{"compound": "OH-terminated m-HfO₂(-111) (terminal OH: 2.3 nm⁻², bridging OH: 2.3 nm⁻²)", "system": "surface Hf atom (bonded to 6 O, and to O of the adsorbate; 1.8 Å below the adsorbate-free surface's top heavy atom) beside the adsorbed product of the step O-H* + O-Hf(OMe)3* → (O)2Hf(OMe)2* + MeOH (earlier: Hf(OMe)4 monomer binds at O-H and loses OMe as MeOH), coverage 0.76 per nm²", "method": "r2SCAN on r2SCAN+rVV10 geometries", "remark": "the product may have lower forms", "Q_Bader of Hf (ground state) [e]": 2.66, "atoms-in-molecules (AIM) charge on Hf with the core vacancy present and its charge counted [e]": 2.79}